Y3Sc2Al3O12 [Ia-3d]
functional: r2SCAN
electronic permittivity: 3.66
ionic permittivity: 10.1
refractive index: 1.91
birefringence: 0.000
reflectance below the gap: 0.098
electronic polarisability: 26.3 Å³ per formula unit
expt.: refractive index 1.86 (garnet, at 1060 nm)

AlSe [P63mc]
functional: r2SCAN and r2SCAN+rVV10
electronic permittivity: 5.92
ionic permittivity: 1.73
refractive index: 2.43
birefringence: 0.316
reflectance below the gap: 0.174
electronic polarisability: 7.42 Å³ per formula unit

Ca5 Ge1 Se6 [C2/m, #12]
functional: r2SCAN and r2SCAN+rVV10
electronic permittivity: 6.27
ionic permittivity: 22.6
refractive index: 2.50
birefringence: 0.006
reflectance below the gap: 0.184
electronic polarisability: 46.2 Å³ per formula unit

Be1 Te2 Zn1 [Cm, #8]
functional: HSE06
electronic permittivity: 7.11
refractive index: 2.67
birefringence: 0.020
reflectance below the gap: 0.207
electronic polarisability: 16.1 Å³ per formula unit

As2 Co1 Cu1 O7 [P1, #1]
functional: HSE06
electronic permittivity: 3.54
refractive index: 1.88
birefringence: 0.061
reflectance below the gap: 0.093
electronic polarisability: 14.4 Å³ per formula unit

Ba3 S1 Se2 [C2/c, #15]
functional: HSE06
electronic permittivity: 4.57
refractive index: 2.14
birefringence: 0.001
reflectance below the gap: 0.131
electronic polarisability: 27.2 Å³ per formula unit

CaFe2O4 [Pnma]
functional: r2SCAN+U and HSE06
electronic permittivity: 5.09
ionic permittivity: 15.6
refractive index: 2.26
birefringence: 0.081
reflectance below the gap: 0.149
electronic polarisability: 10.3 Å³ per formula unit

Ag2 Ca1 O12 V4 [P4/nbm, #125]
functional: r2SCAN
electronic permittivity: 4.73
ionic permittivity: 4.70
refractive index: 2.17
birefringence: 0.005
reflectance below the gap: 0.137
electronic polarisability: 35.1 Å³ per formula unit